Calculated properties

amorphous InGaO_x (In/Ga = 1/5), Ga atom (bonded to 4 O; 3.67 Å from the defect) at an O vacancy (charge +2; the missing O was bonded to 1 In and 2 Ga; nearest metals Ga at 2.1 Å, In at 2.3 Å, Ga at 3.1 Å, Ga at 3.5 Å and In at 3.6 Å); HSE06 on r²SCAN geometries (remark: such values missed their lab check; a learned potential made the glass); quadrupole coupling C_Q of ⁷¹Ga 13.5 MHz
amorphous In-Ga oxide (In:Ga = 2:1), Ga atom (neighbours O at 1.91, 1.91, 1.91 and 2.12 Å; H at 1.67 Å; nearest metal In at 3.13 Å; 1.67 Å from the defect) at an O vacancy holding two H (charge 0; as two H on metals; the missing O was bonded to 1 In and 2 Ga; nearest metals Ga at 1.9 Å, Ga at 2.0 Å, In at 2.5 Å, In at 3.1 Å and In at 3.3 Å); HSE06 on r²SCAN geometries (remark: such values missed their lab check; a learned potential made the glass; the sign means little, as η is near 1); quadrupole coupling C_Q of ⁷¹Ga -15.8 MHz; field-gradient asymmetry η 0.96
amorphous multicomponent oxide with In, Ga and Zn cations in a mole ratio of 2:3:1, Ga atom (bonded to 5 O at 1.85 to 1.99 Å), undefected host, quenched structure no. 4; LAK on r²SCAN geometries (remark: such values missed their lab check; a learned potential made the glass; the sign means little, as η is near 1); quadrupole coupling C_Q of ⁷¹Ga -7.1 MHz
amorphous InGaO_x (In/Ga = 1/2), Ga atom (with a share of the trapped electrons; neighbours O at 1.91, 1.98, 2.08 and 2.10 Å; nearest metal In at 2.75 Å; 1.63 Å from the defect) at an O vacancy holding one H (charge -1; as H on metal; the missing O was bonded to 1 In and 2 Ga; nearest metals Ga at 1.6 Å, In at 1.7 Å, Ga at 2.1 Å, Ga at 3.2 Å and Ga at 3.8 Å); HSE06 on r²SCAN geometries (remark: such values missed their lab check; a learned potential made the glass; metals trap two of the electrons, and in HSE06 such forms are almost never as stable as charge +1; the sign means little, as η is near 1); quadrupole coupling C_Q of ⁷¹Ga -13.2 MHz; field-gradient asymmetry η 0.92
Ga$_{2}$O$_{3}$ (amorphous), Ga atom (bonded to 4 O; 3.12 Å from the defect) at interstitial H (charge +1; as a hydroxyl; nearest metals Ga at 2.5 Å, Ga at 2.5 Å, Ga at 2.7 Å, Ga at 2.9 Å and Ga at 3.1 Å); HSE06 on r²SCAN geometries (remark: such values missed their lab check; a learned potential made the glass); quadrupole coupling C_Q of ⁷¹Ga -17.2 MHz
amorphous multicomponent oxide with In, Ga and Zn cations in a mole ratio of 1:3:2, Ga atom (bonded to 4 O; 1.86 Å from the defect) at an O vacancy (charge +2; the missing O was bonded to 3 Ga; nearest metals Ga at 1.9 Å, Ga at 2.1 Å, Ga at 2.4 Å, Ga at 3.3 Å and Ga at 3.3 Å); r²SCAN (remark: such values missed their lab check; a learned potential made the glass; includes a lasting rearrangement of the glass); quadrupole coupling C_Q of ⁷¹Ga 26.7 MHz; field-gradient asymmetry η 0.59
amorphous Ga-Zn oxide (Ga:Zn = 5:1), Ga atom (bonded to 4 O; 2.87 Å from the defect) at interstitial H (charge +1; as a hydroxyl; nearest metals Ga at 2.4 Å, Ga at 2.4 Å, Ga at 2.5 Å, Ga at 2.9 Å and Zn at 3.1 Å); HSE06 on r²SCAN geometries (remark: such values missed their lab check; a learned potential made the glass); quadrupole coupling C_Q of ⁷¹Ga 10.5 MHz
amorphous InGaO_x (In/Ga = 1/1), Ga atom (bonded to 4 O; to 5 O without the defect; 2.47 Å from the defect) at an O vacancy holding one H (charge -1; as H on metal; the missing O was bonded to 2 In and 2 Ga; nearest metals Ga at 2.3 Å, In at 2.3 Å, Ga at 2.5 Å, In at 2.7 Å and Ga at 2.8 Å); r²SCAN (remark: such values missed their lab check; a learned potential made the glass; it may ionize in a larger cell; metals trap two of the electrons, and in HSE06 such forms are almost never as stable as charge +1); quadrupole coupling C_Q of ⁷¹Ga 34.6 MHz; field-gradient asymmetry η 0.24
amorphous Ga-Zn oxide (Ga:Zn = 1:2), Ga atom (bonded to 4 O at 1.83 to 1.87 Å), defect-free, quenched sample 7; r²SCAN with semicore states (remark: such values missed their lab check; a learned potential made the glass); quadrupole coupling C_Q of ⁷¹Ga -8.2 MHz
amorphous multicomponent oxide with In, Ga and Zn cations in a mole ratio of 4:1:1, Ga atom (bonded to 4 O at 1.83 to 1.94 Å), undefected host, quenched structure no. 6; LAK on r²SCAN geometries (remark: such values missed their lab check; a learned potential made the glass; the sign means little, as η is near 1); quadrupole coupling C_Q of ⁷¹Ga 16.9 MHz
amorphous InGaZnO4 (cooled at 3 K/ps), Ga atom (bonded to 4 O; 2.75 Å from the defect) at an O vacancy with one H 2.2 Å away (charge -1; as H on metal; the missing O was bonded to 1 In, 1 Ga and 2 Zn; the metals nearest to the vacant site are Ga at 1.7 Å, Zn at 1.8 Å, Zn at 2.3 Å, In at 2.4 Å and Zn at 2.9 Å); r²SCAN (remark: such values missed their lab check; a learned potential made the glass; metals trap two of the electrons, and in HSE06 such forms are almost never as stable as charge +1); quadrupole coupling C_Q of ⁷¹Ga -8.4 MHz; field-gradient asymmetry η 0.68
amorphous multicomponent oxide with In, Ga and Zn cations in a mole ratio of 3:2:1, Ga atom (neighbours O at 1.84, 1.84 and 1.95 Å; H at 1.60 Å; nearest metal Zn at 2.83 Å; 1.6 Å from the defect) at an O vacancy holding one H (charge +1; as H on metal; the missing O was bonded to 1 In, 1 Ga and 2 Zn; nearest metals Ga at 1.9 Å, Zn at 2.3 Å, In at 2.5 Å, Zn at 2.6 Å and Ga at 3.2 Å); LAK on r²SCAN geometries (remark: such values missed their lab check; a learned potential made the glass; includes a lasting rearrangement of the glass); quadrupole coupling C_Q of ⁷¹Ga -20.7 MHz; field-gradient asymmetry η 0.84
amorphous multicomponent oxide with In, Ga and Zn cations in a mole ratio of 1:2:1, Ga atom (bonded to 4 O; 3.07 Å from the defect) at an O vacancy holding one H (charge -1; as H on metal; the missing O was bonded to 1 In, 1 Ga and 1 Zn; nearest metals In at 1.6 Å, Zn at 1.9 Å, Ga at 2.1 Å, Ga at 3.1 Å and Ga at 3.3 Å); HSE06 on r²SCAN geometries (remark: such values missed their lab check; a learned potential made the glass; it may ionize in a larger cell; metals trap two of the electrons, and in HSE06 such forms are almost never as stable as charge +1; includes a lasting rearrangement of the glass; the sign means little, as η is near 1); quadrupole coupling C_Q of ⁷¹Ga -20.9 MHz
amorphous multicomponent oxide with In, Ga and Zn cations in a mole ratio of 3:1:2, Ga atom (bonded to 4 O; 3.74 Å from the defect) at an O vacancy holding two H (charge 0; as two H on metals; the missing O was bonded to 2 In, 1 Ga and 1 Zn; nearest metals In at 2.0 Å, In at 2.2 Å, Ga at 2.3 Å, Zn at 2.8 Å and Ga at 3.3 Å); HSE06 on r²SCAN geometries (remark: such values missed their lab check; a learned potential made the glass; includes a lasting rearrangement of the glass); quadrupole coupling C_Q of ⁷¹Ga -10.4 MHz
amorphous multicomponent oxide with In, Ga and Zn cations in a mole ratio of 5:1:3, Ga atom (bonded to 4 O; 2.49 Å from the defect) at interstitial H (charge +1; as a hydroxyl; nearest metals Ga at 2.5 Å, In at 2.6 Å, In at 2.6 Å, In at 2.9 Å and In at 3.1 Å); LAK on r²SCAN geometries (remark: such values missed their lab check; a learned potential made the glass; the sign means little, as η is near 1); quadrupole coupling C_Q of ⁷¹Ga 19.6 MHz
amorphous multicomponent oxide with In, Ga and Zn cations in a mole ratio of 1:4:1, Ga atom (bonded to 4 O at 1.83 to 1.96 Å), undefected host, quenched structure no. 8; r²SCAN with semicore states (remark: such values missed their lab check; a learned potential made the glass); quadrupole coupling C_Q of ⁷¹Ga 26.5 MHz